Simulation summary

According to HSE06, tetragonal Bi16O25 (I-42m, no. 121) has a theoretical band gap of 0.55 eV.
According to r2SCAN, orthorhombic S4ThU3 (Cmmm, no. 65) has a theoretical band gap of 0.00 eV.
According to r2SCAN, orthorhombic CoGe2Yb (Cmcm, no. 63) has a theoretical band gap of 0.00 eV.
According to r2SCAN, rhombohedral IrMg2Ni3 (R-3m, no. 166) has a theoretical band gap of 0.00 eV.
At the HSE06 level, triclinic Br6CsNa2Ti (P1, no. 1) shows a theoretical band gap of 2.64 eV.
At the HSE06 level, kalsilite (AlKO4Si) (P63, no. 173) shows a theoretical band gap of 6.35 eV.
According to HSE06, trigonal N3ScZr2 (P-3m1, no. 164) has a theoretical band gap of 0.00 eV.
According to HSE06, triclinic C16H15FO4 (P-1, no. 2) has a theoretical band gap of 3.31 eV.